PBEsol gives the (100) surface of ZrNbGa (P4/nmm) (3.8 Å film) a surface formation energy of 2.2 J/m^2.

HSE06 predicts that Sn3TeSe3 (P21/m) has a calculated bandgap of 0.0 eV.

OFR2 gives Ag substituting for Pt in Pt2In3 (P-3m1) (5.56% Ag) a density of states N(E) averaged over approximately EF ± 0.4 eV of 0.243 states/eV per atom.

rVV10 predicts that the Hf-Fe-Ni compound HfFe2Ni3 (Imm2) has a net magnetic moment μ of 0.9 Bohr magnetons per atom.

MS1 predicts that the Nb-Pt compound Nb2Pt (I4/mcm) has a density of states N(E) averaged over approximately EF ± 0.2 eV of 0.850 states/eV per atom.

PBEsol gives Pb_Al in L21 AlCo2Ti (site fraction 1/8) a ΔE_sub of 2.5 eV.

r2SCAN+D3(BJ) predicts that the (11-20) surface of Ca2MgO3 (P-3m1) (8.1 Å film) has a calculated bandgap of 2.7 eV.

HSE06 predicts that the niobium molybdenum silicide Nb2Mo3Si10 (Fmmm) has a density of states N(E) averaged over approximately EF ± 0.4 eV of 0.195 states/eV per atom.

optB88-vdW predicts that the Co-Au-Cu-Sn compound CoAu2CuSn4 (P2/m) has a density of states N(E) averaged over approximately EF ± 0.4 eV of 0.496 states/eV per atom.

PBEsol predicts that the (11-20) surface of cesium zinc indium chloride CsZnInCl6 (P312) (6.5 Å thick film) has an IP of 7.5 eV.

PBEsol+DMFT gives Co_Cu in copper zinc gallium telluride Cu2ZnGaTe4 (I-42m) (site fraction 1/8) a max. long-lived d moment (PM state) of 1.899 μB and a maximum equal-time d-shell moment of 1.999 μB.

HSE12 predicts that the (100) surface of Zr-Rh-Ga compound Zr4RhGa (I422) (6.6 Å thick film) has a density of states N(E) averaged over approximately EF ± 0.2 eV of 0.514 states/eV per atom.

r²SCAN gives the rubidium iron sulfide RbFeS2 (Immm) a lattice parameter a of 5.413 angstrom, a b-axis length of 6.937 angstrom and a c-axis lattice parameter of 11.54 angstrom.

r²SCAN predicts that a neutral Ba vacancy (site 1 of 2) in Ba3FeTa2O9 (P-3m1) (30-atom cell) has an average nearest-neighbor outward relaxation at the defect site of 0.028 angstrom and a max. displacement of host atoms of 0.245 angstrom.

LDA gives La5AgZn4 (P4/mmm) a calculated bandgap of 0.0 eV.

PET-OMat-S (machine-learned potential) gives Rh_Al in CaTi2O4-type magnesium aluminate (site fraction 1/12) a ΔE_sub of 6.2 eV.